Relaxed structures from a DFT study of these cases:
- an As dangling bond (backed by one Al, one Ga and one In) with added SH near the interface of Al2O3 on As-terminated In0.5Ga0.5As(001)
- an As dangling bond (backed by one Al, one Ga and one In) near the interface of Al2O3 on As-terminated In0.5Ga0.5As(001)

They can include metastable forms and reference structures, such as a clean host or a free molecule. Learned potentials proposed many of the starting structures, and made any amorphous part.

A periodic cell (Al58As56Ga24H4In24O81S), relaxed in HSE06:
248
Lattice="11.849 0 0 0 11.7451 0 -0.5169 -0.4714 31.2563" pbc="T T T"
As 1.063 0.765 0.247
As 7.935 2.052 0.245
As 3.795 4.172 0.277
As 8.144 7.729 0.288
As 4.562 10.528 0.323
As 10.693 4.824 0.405
As 0.718 6.459 0.509
As 9.618 9.679 0.65
In 11.813 2.733 1.565
In 5.839 8.716 1.632
Ga 2.819 11.592 1.64
Ga 8.502 -0.011 1.741
In 5.748 3.001 1.757
Ga 9.059 5.952 1.867
In 11.719 8.592 1.871
Ga 2.556 5.503 2.035
As 4.18 1.372 3.147
As 10.104 1.358 3.095
As 7.457 4.437 3.129
As 4.143 7.175 3.105
As 1.516 10.114 3.19
As 7.31 10.158 3.279
As 1.305 4.028 3.451
As 10.186 7.3 3.53
Ga 8.739 2.822 4.593
In 5.764 5.776 4.649
In 11.687 11.601 4.592
Ga 2.825 8.634 4.67
In 5.707 11.651 4.698
Ga 2.888 2.737 4.776
Ga 8.719 8.777 4.812
In 11.698 5.672 4.869
As 7.365 1.371 6.107
As 1.445 1.264 6.153
As 10.029 4.216 6.213
As 4.227 4.275 6.169
As 1.484 7.201 6.195
As 7.321 7.243 6.172
As 4.157 10.127 6.157
As 10.141 10.21 6.2
Ga 8.735 -0.077 7.607
In 5.798 2.799 7.649
In 11.707 2.761 7.618
Ga 2.836 5.726 7.632
Ga 8.677 5.75 7.635
In 11.706 8.674 7.65
Ga 2.789 11.566 7.648
In 5.753 8.7 7.669
As 4.179 1.313 9.092
As 10.098 1.337 9.1
As 1.437 4.271 9.07
As 7.339 4.297 9.133
As 4.169 7.19 9.103
As 10.071 7.21 9.093
As 1.438 10.128 9.142
As 7.375 10.193 9.083
Ga 2.807 2.806 10.536
Ga 8.746 2.824 10.543
In 11.652 5.706 10.548
In -0.169 -0.13 10.581
In 5.79 -0.122 10.599
In 5.72 5.741 10.613
Ga 2.8 8.624 10.577
Ga 8.719 8.715 10.567
As 1.408 1.394 12.005
As 7.385 1.409 12.034
As 1.381 7.168 12.018
As 7.325 7.239 12.022
As 4.22 10.066 12.001
As 4.144 4.239 12.075
As 10.104 4.219 12.059
As 10.1 10.165 12.062
Ga 2.82 -0.146 13.311
Ga 8.677 5.719 13.414
Ga 8.779 -0.015 13.497
Ga 2.689 5.673 13.499
In -0.168 8.655 13.521
In -0.148 2.798 13.613
In 5.814 2.843 13.57
In 5.775 8.652 13.612
As 4.157 1.258 14.804
As 1.447 10.256 14.817
As 4.03 7.127 14.939
As 9.989 7.148 14.884
As 7.423 10.282 14.908
As 7.33 4.428 15.062
As 10.146 1.35 15.154
As 1.394 4.259 15.154
Ga 8.8 8.79 16.321
Ga 2.866 8.869 16.279
In 5.636 -0.19 16.382
Ga 2.791 2.537 16.417
Ga 8.714 2.943 16.477
In 11.536 5.797 16.496
In -0.065 -0.223 16.608
In 5.528 5.728 16.582
As 0.76 7.991 17.494
As 6.59 7.982 17.51
H 8.438 0.338 17.736
As 2.145 0.58 17.78
As 7.329 1.374 17.766
As 4.577 3.522 17.759
As 10.664 9.482 17.917
As 4.692 9.606 17.863
As 9.994 4.518 18.245
H 1.089 7.702 18.944
Al 3.014 3.96 19.444
O 9.603 -0.229 19.737
O 1.411 4.669 19.75
O 6.881 5.913 19.829
Al -0.16 3.75 19.86
Al 6.917 7.855 19.909
O -0.001 1.964 19.953
Al 8.635 5.724 19.978
Al 1.575 1.059 20.073
Al 7.467 1.75 20.196
O 6.945 9.626 20.191
O 4.528 0.361 20.309
O 8.778 7.496 20.4
Al 10.405 1.058 20.496
O 9.136 2.342 20.517
Al 8.336 10.68 20.515
O 2.751 2.502 20.644
O 3.823 5.174 20.562
Al 5.632 10.831 20.623
O 6.098 2.798 20.707
Al 4.502 1.968 20.763
O 7.129 0.173 20.947
Al 5.476 5.76 20.877
Al 2.131 5.848 21.041
O 5.447 7.526 21.081
O 1.14 -0.116 21.271
O 2.629 7.528 21.399
O 11.148 3.87 21.581
O 8.746 4.965 21.603
O 0.392 6.396 21.596
Al 9.85 8.256 21.658
O -0.301 8.901 21.841
O 9.144 9.885 21.871
Al 9.339 3.328 22.009
Al 4.134 8.332 22.002
O 4.733 10.046 22.009
O 10.508 0.748 22.273
O 6.245 5.133 22.398
Al 1.082 7.861 22.386
Al 0.657 10.41 22.363
O 4.415 2.663 22.492
Al 6.18 3.334 22.457
O 1.984 4.766 22.495
O 7.798 2.558 22.639
Al 0.185 4.993 22.617
Al 2.717 3.206 22.74
Al 7.932 5.902 22.921
O 9.305 7.164 22.979
O 1.938 9.404 23.025
Al 9.746 10.858 23.218
Al 11.419 1.846 23.333
O 1.245 2.425 23.301
Al 4.794 10.981 23.576
O 5.891 0.754 23.734
O 10.104 3.001 23.663
O 4.098 7.723 23.7
O 11.425 10.747 23.817
O 8.478 0.034 24.002
Al 7.467 1.487 24.009
O 3.544 0.508 24.113
O 1.216 7.317 24.088
O 7.109 7.074 24.185
O 6.124 3.146 24.306
O 11.435 5.17 24.302
Al 4.636 1.938 24.432
O 8.314 4.86 24.393
O 6.141 10.025 24.352
O 9.065 9.449 24.499
O 3.231 3.303 24.598
Al 8.825 7.727 24.606
Al 2.575 8.575 24.563
Al 5.412 7.179 24.731
Al 9.959 4.283 24.89
O 3.769 9.961 24.85
Al 7.723 10.453 24.939
O -0.028 1.408 25.012
Al 6.682 4.611 25.113
Al 1.533 2.396 25.198
O 5.129 5.479 25.234
Al 0.808 6.075 25.299
Al -0.116 -0.279 25.402
Al 3.043 -0.298 25.68
O 7.886 1.656 25.808
Al 3.604 4.628 25.782
O 2.469 5.906 25.874
O 9.587 6.997 25.952
Al 5.344 9.846 25.976
O 1.363 10.765 25.971
O 0.989 3.699 26.216
O 5.392 8.083 26.249
O 2.473 1.311 26.254
O 4.939 1.981 26.255
O 2.214 8.467 26.328
O 9.858 3.442 26.437
O 10.307 0.027 26.459
Al 9.516 1.653 26.593
O 7.139 10.229 26.572
Al 6.548 2.315 26.771
O 6.806 4.079 26.763
O 4.478 11.135 26.841
O 0.316 6.68 26.904
Al 10.616 7.533 27.239
O 11.167 9.229 27.284
O 3.509 3.856 27.422
Al 2.156 7 27.412
Al 1.166 9.601 27.404
Al 3.497 2.032 27.521
Al 1.126 3.659 27.954
O 3.846 6.519 28.025
Al 5.237 7.585 27.956
Al 10.587 10.797 27.961
Al 7.676 10 28.246
Al 9.699 3.693 28.291
O 9.359 1.923 28.358
O 6.872 2.025 28.444
Al 6.746 4.791 28.377
O 6.577 6.53 28.429
O 8.366 8.442 28.4
O 0.385 11.139 28.398
O 1.833 2.116 28.561
Al 4.742 11.195 28.637
O 11.365 4.099 28.657
O 1.72 5.269 28.712
O 1.799 8.403 28.704
O 4.712 9.118 28.662
O 9.032 11.098 28.709
O 8.46 4.881 28.774
O 10.348 6.737 28.828
O 4.415 1.296 28.898
Al 3.64 4.96 28.891
O 2.861 10.979 28.901
O 6.548 11.175 28.971
Al 8.431 6.833 29.097
Al 7.969 0.784 29.195
O 5.38 4.051 29.233
Al 1.534 0.459 29.279
Al -0.071 5.714 29.339
Al 3.107 9.291 29.527
Al 5.622 2.304 29.718
H 9.51 9.42 30.474
S 4.14 5.823 31.007
H 2.995 6.5 31.241

A periodic cell (Al58As56Ga24H4In24O81S, charge -1, net moment 1 μB), relaxed in HSE06:
248
Lattice="11.849 0 0 0 11.7451 0 -0.5169 -0.4714 31.2563" pbc="T T T"
H 3.52 6.956 0.006
As 3.756 4.12 0.219
As 1.092 0.773 0.259
As 7.946 2.049 0.254
As 8.149 7.686 0.274
As 4.575 10.523 0.319
As 10.654 4.768 0.383
As 0.695 6.415 0.512
As 9.628 9.64 0.651
In 11.791 2.713 1.579
In 5.856 8.693 1.618
In 5.753 2.98 1.674
Ga 2.841 11.587 1.651
Ga 8.534 11.714 1.7
In 11.733 8.57 1.845
Ga 9.046 5.912 1.852
Ga 2.554 5.474 1.996
As 10.107 1.331 3.115
As 4.208 1.371 3.14
As 7.441 4.402 3.111
As 4.145 7.158 3.089
As 1.526 10.092 3.184
As 7.335 10.135 3.265
As 1.312 4.012 3.445
As 10.188 7.275 3.51
Ga 8.746 2.812 4.589
In 5.77 5.762 4.629
In 11.709 11.589 4.589
Ga 2.846 8.621 4.663
In 5.73 11.629 4.678
Ga 2.9 2.723 4.766
Ga 8.724 8.75 4.801
In 11.703 5.66 4.857
As 7.373 1.354 6.109
As 1.465 1.249 6.157
As 10.036 4.211 6.217
As 4.234 4.268 6.166
As 1.491 7.19 6.189
As 7.33 7.22 6.172
As 4.171 10.124 6.156
As 10.151 10.192 6.192
Ga 8.746 -0.091 7.6
In 5.805 2.788 7.64
In 11.72 2.753 7.603
Ga 2.842 5.716 7.627
Ga 8.69 5.741 7.638
In 11.715 8.663 7.643
In 5.766 8.69 7.654
Ga 2.811 11.561 7.651
As 4.191 1.312 9.105
As 10.11 1.329 9.098
As 1.445 4.26 9.073
As 7.347 4.284 9.137
As 4.178 7.186 9.101
As 10.079 7.206 9.101
As 1.449 10.118 9.141
As 7.386 10.18 9.085
Ga 2.817 2.806 10.54
Ga 8.755 2.813 10.541
In 11.661 5.698 10.543
In -0.158 -0.138 10.575
In 5.804 -0.13 10.594
In 5.728 5.733 10.607
Ga 2.808 8.616 10.574
Ga 8.732 8.712 10.57
As 1.415 1.389 12.008
As 7.394 1.401 12.041
As 1.388 7.16 12.022
As 7.331 7.233 12.024
As 4.227 10.063 12.002
As 4.151 4.24 12.085
As 10.111 4.214 12.061
As 10.109 10.166 12.07
Ga 2.827 -0.15 13.312
Ga 8.682 5.714 13.414
Ga 8.791 -0.017 13.501
Ga 2.696 5.671 13.505
In -0.159 8.65 13.518
In -0.142 2.794 13.613
In 5.822 2.839 13.568
In 5.78 8.648 13.608
As 4.163 1.256 14.807
As 1.453 10.251 14.822
As 4.033 7.128 14.947
As 9.995 7.146 14.885
As 7.431 10.278 14.909
As 7.334 4.425 15.066
As 10.151 1.351 15.163
As 1.399 4.255 15.161
Ga 8.806 8.788 16.322
Ga 2.872 8.87 16.287
In 5.645 -0.192 16.38
Ga 2.795 2.532 16.422
Ga 8.72 2.945 16.48
In 11.54 5.796 16.498
In -0.06 -0.225 16.607
In 5.534 5.727 16.582
As 0.762 7.99 17.501
As 6.593 7.983 17.515
H 8.44 0.341 17.743
As 2.146 0.576 17.787
As 7.331 1.376 17.77
As 4.578 3.524 17.766
As 10.667 9.482 17.92
As 4.698 9.61 17.871
As 9.992 4.525 18.252
H 1.084 7.701 18.953
Al 3.01 3.964 19.444
O 9.603 -0.227 19.742
O 1.408 4.675 19.748
O 6.88 5.917 19.833
Al -0.164 3.756 19.862
Al 6.915 7.859 19.912
O -0.005 1.97 19.955
Al 8.634 5.729 19.982
Al 1.571 1.064 20.076
Al 7.466 1.754 20.199
O 6.945 9.629 20.197
O 4.526 0.366 20.312
O 8.776 7.501 20.402
Al 10.404 1.062 20.502
O 9.135 2.345 20.522
Al 8.335 10.685 20.519
O 2.746 2.506 20.637
O 3.818 5.181 20.559
Al 5.628 10.835 20.626
O 6.097 2.801 20.706
Al 4.497 1.976 20.76
O 7.127 0.177 20.948
Al 5.472 5.765 20.878
Al 2.126 5.855 21.039
O 5.443 7.531 21.082
O 1.133 -0.111 21.275
O 2.626 7.536 21.394
O 11.143 3.878 21.581
O 8.742 4.97 21.606
O 0.388 6.403 21.592
Al 9.845 8.262 21.661
O -0.307 8.907 21.84
O 9.14 9.891 21.875
Al 9.335 3.332 22.015
Al 4.129 8.338 22.004
O 4.729 10.051 22.011
O 10.507 0.751 22.276
O 6.24 5.136 22.396
Al 1.079 7.869 22.382
Al 0.648 10.417 22.37
O 4.408 2.674 22.485
Al 6.175 3.337 22.457
O 1.981 4.776 22.492
O 7.794 2.561 22.641
Al 0.181 5 22.618
Al 2.714 3.217 22.748
Al 7.927 5.906 22.924
O 9.297 7.172 22.981
O 1.933 9.411 23.024
Al 9.736 10.859 23.23
Al 11.416 1.849 23.337
O 1.238 2.438 23.296
Al 4.787 10.988 23.581
O 5.883 0.762 23.734
O 10.102 3.004 23.665
O 4.091 7.726 23.698
O 11.415 10.745 23.824
O 8.469 0.045 24.006
Al 7.457 1.497 24.019
O 3.538 0.515 24.114
O 1.21 7.325 24.08
O 7.099 7.077 24.182
O 6.118 3.149 24.3
O 11.424 5.18 24.296
Al 4.63 1.945 24.44
O 8.31 4.862 24.392
O 6.134 10.036 24.357
O 9.052 9.459 24.497
O 3.226 3.31 24.595
Al 8.812 7.736 24.608
Al 2.568 8.579 24.568
Al 5.402 7.18 24.732
Al 9.955 4.284 24.898
O 3.762 9.967 24.851
Al 7.714 10.465 24.947
O -0.02 1.402 25.006
Al 6.677 4.611 25.114
Al 1.527 2.401 25.198
O 5.122 5.478 25.233
Al 0.798 6.085 25.294
Al -0.123 -0.278 25.412
Al 3.038 -0.292 25.685
O 7.868 1.657 25.82
Al 3.592 4.634 25.787
O 2.459 5.913 25.862
O 9.573 7.009 25.951
Al 5.337 9.851 25.984
O 1.36 10.768 25.973
O 0.973 3.709 26.203
O 5.381 8.088 26.242
O 2.471 1.319 26.25
O 4.93 2.001 26.259
O 2.208 8.468 26.331
O 9.851 3.441 26.441
O 10.299 0.039 26.462
Al 9.496 1.659 26.611
O 7.133 10.228 26.577
Al 6.537 2.321 26.795
O 6.811 4.082 26.758
O 4.475 11.148 26.84
O 0.3 6.699 26.883
Al 10.603 7.546 27.24
O 11.16 9.242 27.279
O 3.464 3.861 27.421
Al 2.139 6.993 27.421
Al 1.162 9.606 27.41
Al 3.482 2.039 27.531
Al 1.132 3.678 27.943
O 3.841 6.517 28.013
Al 5.224 7.589 27.951
Al 10.577 10.806 27.97
Al 9.698 3.697 28.313
Al 7.675 10.005 28.253
O 9.346 1.931 28.368
Al 6.748 4.816 28.365
O 6.583 6.553 28.402
O 8.385 8.452 28.392
O 0.377 11.148 28.398
O 6.854 2.034 28.465
O 1.815 2.119 28.551
O 4.701 9.124 28.648
Al 4.734 11.21 28.645
O 11.37 4.107 28.65
O 1.704 5.312 28.686
O 1.791 8.41 28.706
O 9.021 11.111 28.71
O 8.462 4.9 28.756
O 10.352 6.745 28.826
O 4.409 1.309 28.9
Al 3.64 4.965 28.902
O 2.852 10.983 28.895
O 6.538 11.174 28.971
Al 8.436 6.842 29.098
Al 7.944 0.789 29.219
O 5.366 4.084 29.185
Al 1.527 0.466 29.285
Al -0.075 5.72 29.347
Al 3.104 9.295 29.529
Al 5.594 2.351 29.744
H 9.533 9.385 30.478
S 4.149 5.814 31.014
